First-principles data

the fourth intermediate in the aqueous cleavage of the Si-N bond of Si(NH2)2F-NHSiH3 (a cluster model of silicon nitride) by acid hydrolysis with H3O⁺ (3 further explicit waters, etchant at 1 mol/L, associative path; at this point: adduct) was studied in ωB97M-V/SMD//B3LYP-D4, where its Si–N(leaving group) Wiberg bond index equals 0.68, its intrinsic atomic orbital (IAO) charge on the Si center equals 1.81 e and its leaving-nitrogen IAO charge equals -1.20 e.
Within ωB97M-V/SMD//B3LYP-D4, the first transition state in the aqueous cleavage of the Si-N bond of Si(NHSiH3)3-NH2 (a cluster model of silicon nitride) by HF with H3PO4 (3 further explicit waters, etchant at 1 mol/L, its parts already together, associative path; at this point: Si-O forms) is found to have a Si–N(leaving group) Wiberg bond index of 0.48, an intrinsic atomic orbital (IAO) charge on the Si center of 1.74 e, a leaving-nitrogen IAO charge of -0.76 e and a Si-O Wiberg bond order (forming bond) of 0.16.
the second transition state of NH3-aided water attack on the silicon nitride model cluster Si(OH)3-NHSiH3 in aqueous solution (Si–N cleavage pathway) (3 further explicit waters, etchant at 1 mol/L, associative path; at this point: H transfer) was studied in ωB97M-V/SMD//B3LYP-D4, where its Si–N(leaving group) Wiberg bond index equals 0.74, its intrinsic atomic orbital (IAO) charge on the Si center equals 1.83 e and its leaving-nitrogen IAO charge equals -1.19 e.
the second transition state in the aqueous cleavage of the Si-N bond of Si(NH2)F2-NH2 (a cluster model of silicon nitride) by F⁻ (3 further explicit waters, etchant at 1 mol/L, associative path; at this point: 2 H transfers) was studied in ωB97M-V/SMD//B3LYP-D4, where its Si–N(leaving group) Wiberg bond index equals 0.74, its intrinsic atomic orbital (IAO) charge on the Si center equals 1.88 e and its leaving-nitrogen IAO charge equals -1.03 e.
Within ωB97M-V/SMD//B3LYP-D4, the first intermediate in the aqueous cleavage of the Si-N bond of SiF3-NHSiH3 (a cluster model of silicon nitride) by water (3 further explicit waters, in pure water, associative path; at this point: adduct) is found to have a Si–N(leaving group) Wiberg bond index of 0.79, an intrinsic atomic orbital (IAO) charge on the Si center of 1.98 e, a leaving-nitrogen IAO charge of -1.20 e and a new-bond Si–O Wiberg index of 0.56.
the first intermediate in the aqueous cleavage of the Si-N bond of SiH3-NHSiH3 (a cluster model of hydrogen-rich nitride or polysilazane) by F⁻ (3 further explicit waters, etchant at 1 mol/L, associative path; at this point: adduct) was studied in ωB97M-V/SMD//B3LYP-D4, where its Si–N(leaving group) Wiberg bond index equals 0.75, its intrinsic atomic orbital (IAO) charge on the Si center equals 0.96 e, its leaving-nitrogen IAO charge equals -1.16 e and its new-bond Si–F Wiberg index equals 0.23.
the third transition state in the aqueous cleavage of the Si-N bond of Si(NHSiH3)2(OH)-NHSiH3 (a cluster model of silicon nitride) by water (helped by H2PO4⁻) (3 further explicit waters, etchant at 1 mol/L, associative path; at this point: Si-N breaks) was studied in ωB97M-V/SMD//B3LYP-D4, where its Si–N(leaving group) Wiberg bond index equals 0.23, its intrinsic atomic orbital (IAO) charge on the Si center equals 1.78 e and its leaving-nitrogen IAO charge equals -0.96 e.
Within ωB97M-V/SMD//B3LYP-D4, the fourth transition state in the aqueous cleavage of the Si-N bond of Si(NH2)2F-NHSiH3 (a cluster model of silicon nitride) by water (helped by H2PO4⁻) (3 further explicit waters, etchant at 1 mol/L, associative path; at this point: H transfer) is found to have a Si–N(leaving group) Wiberg bond index of 0.74, an intrinsic atomic orbital (IAO) charge on the Si center of 1.83 e and a leaving-nitrogen IAO charge of -1.16 e.
the third intermediate in the aqueous cleavage of the Si-N bond of Si(NH2)3-N(SiH3)2 (a cluster model of silicon nitride) by water (helped by H2SO4) (3 further explicit waters, etchant at 1 mol/L, its parts already together, associative path; at this point: adduct) was studied in ωB97M-V/SMD//B3LYP-D4, where its Si–N(leaving group) Wiberg bond index equals 0.45, its intrinsic atomic orbital (IAO) charge on the Si center equals 1.74 e, its leaving-nitrogen IAO charge equals -1.10 e and its new-bond Si–O Wiberg index equals 0.76.
Within ωB97M-V/SMD//B3LYP-D4, the fourth transition state in the aqueous cleavage of the Si-N bond of Si(NH2)(OH)2-N(SiH3)2 (a cluster model of silicon nitride) by water (helped by H3PO4) (3 further explicit waters, etchant at 1 mol/L, associative path; at this point: Si-N breaks) is found to have a Si–N(leaving group) Wiberg bond index of 0.21, an intrinsic atomic orbital (IAO) charge on the Si center of 1.87 e and a leaving-nitrogen IAO charge of -1.14 e.
the second intermediate species in Si–N bond rupture through attack of HF2⁻ on Si(NHSiH3)2(NH2)-NH2 (a molecular model of silicon nitride) in aqueous medium (3 further explicit waters, etchant at 1 mol/L, associative path; at this point: adduct) was studied in ωB97M-V/SMD//B3LYP-D4, where its Si–N(leaving group) Wiberg bond index equals 0.43, its intrinsic atomic orbital (IAO) charge on the Si center equals 1.75 e, its leaving-nitrogen IAO charge equals -0.77 e and its new-bond Si–F Wiberg index equals 0.45.
the fourth transition state in the aqueous cleavage of the Si-N bond of Si(NH2)2(OH)-NHSiH3 (a cluster model of silicon nitride) by HF2⁻ (3 further explicit waters, etchant at 1 mol/L, associative path; at this point: Si-N breaks) was studied in ωB97M-V/SMD//B3LYP-D4, where its Si–N(leaving group) Wiberg bond index equals 0.21, its intrinsic atomic orbital (IAO) charge on the Si center equals 1.84 e and its leaving-nitrogen IAO charge equals -0.97 e.
Within ωB97M-V/SMD//B3LYP-D4, the fourth transition state in the aqueous cleavage of the Si-N bond of Si(NHSiH3)(NH2)2-NHSiH3 (a cluster model of silicon nitride) by water (3 further explicit waters, in pure water, associative path; at this point: Si-N breaks) is found to have a Si–N(leaving group) Wiberg bond index of 0.21, an intrinsic atomic orbital (IAO) charge on the Si center of 1.74 e and a leaving-nitrogen IAO charge of -0.97 e.
Within ωB97M-V/SMD//B3LYP-D4, the first intermediate in the aqueous cleavage of the Si-N bond of SiF3-N(SiH3)2 (a cluster model of silicon nitride) by F⁻ (3 further explicit waters, etchant at 1 mol/L, associative path; at this point: adduct) is found to have a Si–N(leaving group) Wiberg bond index of 0.73, an intrinsic atomic orbital (IAO) charge on the Si center of 1.99 e and a leaving-nitrogen IAO charge of -1.34 e.
the first intermediate in the aqueous cleavage of the Si-N bond of Si(SiH3)(NH2)2-NHSiH3 (a cluster model of silicon-rich nitride) by water (helped by H3PO4) (3 further explicit waters, etchant at 1 mol/L, associative path; at this point: adduct) was studied in ωB97M-V/SMD//B3LYP-D4, where its Si–N(leaving group) Wiberg bond index equals 0.80, its intrinsic atomic orbital (IAO) charge on the Si center equals 1.36 e, its leaving-nitrogen IAO charge equals -1.17 e and its new-bond Si–O Wiberg index equals 0.40.
TS1 for cleavage of the Si–N bond of Si(NHSiH3)(NH2)2–NHSiH3 (silicon nitride cluster model) by aqueous H3PO4 (3 further explicit waters, etchant at 1 mol/L, associative path; at this point: Si-O forms) was studied in ωB97M-V/SMD//B3LYP-D4, where its Si–N(leaving group) Wiberg bond index equals 0.82, its intrinsic atomic orbital (IAO) charge on the Si center equals 1.73 e, its leaving-nitrogen IAO charge equals -1.16 e and its Si-O Wiberg bond order (forming bond) equals 0.21.
the second intermediate in the aqueous cleavage of the Si-N bond of SiF-NH at a corner of the cage Si4(NH)6, whose other corners bear H (a cluster model of silicon nitride) by HF2⁻ (3 further explicit waters, etchant at 1 mol/L, associative path; at this point: adduct) was studied in ωB97M-V/SMD//B3LYP-D4, where its Si–N(leaving group) Wiberg bond index equals 0.40, its intrinsic atomic orbital (IAO) charge on the Si center equals 1.85 e and its leaving-nitrogen IAO charge equals -0.97 e.
the second intermediate in the aqueous cleavage of the Si-N bond of Si(NH2)2(OH)-NH2 (a cluster model of silicon nitride) by HF (3 further explicit waters, etchant at 1 mol/L, associative path; at this point: adduct) was studied in ωB97M-V/SMD//B3LYP-D4, where its Si–N(leaving group) Wiberg bond index equals 0.42, its intrinsic atomic orbital (IAO) charge on the Si center equals 1.82 e, its leaving-nitrogen IAO charge equals -0.78 e and its new-bond Si–F Wiberg index equals 0.49.
Within ωB97M-V/SMD//B3LYP-D4, the first intermediate on the aqueous Si–N cleavage pathway for H3PO4-assisted water attack on the silicon nitride cluster SiF3-NHSiH3 (3 further explicit waters, etchant at 1 mol/L, associative path; at this point: adduct) is found to have a Si–N(leaving group) Wiberg bond index of 0.75, an intrinsic atomic orbital (IAO) charge on the Si center of 1.96 e, a leaving-nitrogen IAO charge of -1.18 e and a new-bond Si–O Wiberg index of 0.60.
the third transition state in the aqueous cleavage of the Si-N bond of Si(NH2)3-NHCH3 (a cluster model of SiCN) by water (helped by H3PO4) (3 further explicit waters, etchant at 1 mol/L, associative path; at this point: Si-N breaks) was studied in ωB97M-V/SMD//B3LYP-D4, where its Si–N(leaving group) Wiberg bond index equals 0.09, its intrinsic atomic orbital (IAO) charge on the Si center equals 1.81 e and its leaving-nitrogen IAO charge equals -0.70 e.
Within ωB97M-V/SMD//B3LYP-D4, the second intermediate in the aqueous cleavage of the Si-N bond of Si(NH2)2-NH in the ring Si(NH2)2NH(SiH2NH) (a cluster model of silicon nitride) by H3PO4 (3 further explicit waters, etchant at 1 mol/L, associative path; at this point: adduct) is found to have a Si–N(leaving group) Wiberg bond index of 0.39, an intrinsic atomic orbital (IAO) charge on the Si center of 1.74 e, a leaving-nitrogen IAO charge of -0.96 e and a new-bond Si–O Wiberg index of 0.66.
Within ωB97M-V/SMD//B3LYP-D4, TS3 of the aqueous Si(NH2)3-NHSiF3 + HF reaction (Si–N cleavage, cluster model of SiN_x) (3 further explicit waters, etchant at 1 mol/L, associative path; at this point: Si-O forms and H transfer) is found to have a Si–N(leaving group) Wiberg bond index of 0.66, an intrinsic atomic orbital (IAO) charge on the Si center of 1.78 e, a leaving-nitrogen IAO charge of -1.20 e and a Si-O Wiberg bond order (forming bond) of 0.11.
Within ωB97M-V/SMD//B3LYP-D4, the third transition state in the aqueous cleavage of the Si-N bond of Si(NH2)3-NHSiH3 (a cluster model of silicon nitride) by water (helped by F⁻) (3 further explicit waters, etchant at 1 mol/L, associative path; at this point: H transfer) is found to have a Si–N(leaving group) Wiberg bond index of 0.42, an intrinsic atomic orbital (IAO) charge on the Si center of 1.71 e and a leaving-nitrogen IAO charge of -0.96 e.
Within ωB97M-V/SMD//B3LYP-D4, TS1 for Si–N bond cleavage in Si(NHSiH3)3–NH2 (silicon nitride cluster model) by NH2O⁻ in water (3 further explicit waters, etchant at 1 mol/L, associative path; at this point: Si-O forms) is found to have a Si–N(leaving group) Wiberg bond index of 0.78, an intrinsic atomic orbital (IAO) charge on the Si center of 1.71 e, a leaving-nitrogen IAO charge of -1.02 e and a Si-O Wiberg bond order (forming bond) of 0.14.